{"formula": "IrCa2Sr", "sg": "Cmcm, orthorhombic", "xc": "DFT (r2SCAN)", "lattice constant a [Å]": 4.263, "lattice parameter b [Å]": 12.54, "lattice parameter c [Å]": 9.324}
{"formula": "lead(II) oxide", "sg": "P6_3mc, hexagonal", "case": "2D form, 1 layer", "xc": "hybrid DFT (HSE06)", "EA [eV]": 1.86}
{"formula": "InZn3Y4", "sg": "R-3m, rhombohedral", "case": "Pb substitutional on In, 1 in 4", "xc": "DFT (PBEsol)", "density of states within about 0.4 eV of the Fermi energy [states/eV per atom]": 0.790}
{"formula": "Fr2ZnTe2", "sg": "C2/c", "case": "neutral H interstitial, 30-atom cell", "xc": "DFT-LDA", "total magnetic moment per cell [μ_B]": 1}
{"formula": "In2IrBa(110)", "sg": "Cmcm, orthorhombic", "case": "8.2 Å film", "xc": "PET-MAD-S 1.6 (machine-learned potential)", "surface energy [J m⁻²]": 0.90}
{"formula": "As2O3", "sg": "C2", "xc": "rev-vdW-DF2", "E_form [eV atom⁻¹]": -1.28, "expt.": "As2O3 (phase not stated): formation enthalpy -656.8 kJ/mol"}
{"formula": "Rh5Te8", "sg": "P-3m1, trigonal", "case": "Se substitutional on Te (3-fold site), 1 in 16", "xc": "DFT (r2SCAN)", "lattice constant a [Å]": 7.920, "lattice parameter c [Å]": 5.603, "mean dopant–neighbour distance over the 3 closest atoms [Å]": 2.551, "atomic volume change ΔΩ/Ω_0 [%]": -0.549}
{"formula": "Ti2Zr2N3", "sg": "C2/m, monoclinic", "xc": "r2SCAN+rVV10+SOC", "density of states within about 0.2 eV of the Fermi energy [states/eV per atom]": 0.460}
{"formula": "NbTa8(110)", "sg": "I4/mmm, tetragonal", "case": "20.9 Å film", "xc": "r2SCAN+SOC", "vacuum work function [eV]": 4.85}
{"formula": "PdCaAs2", "sg": "Cmcm, orthorhombic", "xc": "BLYP", "density of states within about 0.2 eV of the Fermi energy [states/eV per atom]": 0.357}
{"formula": "Sc5IrNi4", "sg": "P4/mmm", "case": "(110) surface, 6.6 Å film", "xc": "hybrid DFT (HSE06)", "remark": "doubtful: it includes the strain energy of another functional's geometry", "surface energy [J m⁻²]": 1.50}
{"formula": "B5P2As2Sb", "sg": "Imm2, orthorhombic", "case": "C substitutional on B (next to 2 As and 2 Sb), 1 in 25", "xc": "DFT-LDA", "calculated width of the largest electronic gap close to E_F [eV]": 0.675, "calculated occupied-unoccupied gap [eV]": 0.000}